Simulation summary

According to ωB97M-V with measured sublimation enthalpies, the reaction W((CH3)3CN)2(N(CH3)2)2(g) + 12 O2(g) → W(s) + 12 CO2(g) + 15 H2(g) + 2 N2(g) (remark: this method missed its lab check) has a reaction enthalpy at 298 K of -45.67 eV.
According to CCSD(T) with measured sublimation enthalpies and rev-vdW-DF2's formation energy of the solid, the reaction MoH2Cp2(g) + 4 SiCl4(g) + 4 H2(g) → MoSi2(s) + 2 cyclo[CH(SiCl3)CHCHCHCH](g) + 10 HCl(g) has a reaction enthalpy at 298 K of 5.28 eV.
According to CCSD(T) with measured sublimation enthalpies, the reaction Cu(P(CH3)3)Cp(g) + 1/2 CH3CH2OH(g) → Cu(s) + CpH(g) + P(CH3)3(g) + 1/2 CH3CHO(g) has a reaction enthalpy at 298 K of 0.63 eV.
According to ωB97M-V with measured sublimation enthalpies and rev-vdW-DF2's formation energy of the solid, the reaction TiF4(g) + 7/2 SiHCl3(g) + 4 H2(g) → TiSi2(s) + SiHF3(g) + 1/2 SiF2(g) + 21/2 HCl(g) (remark: this method missed its lab check) has a reaction enthalpy at 298 K of 6.77 eV.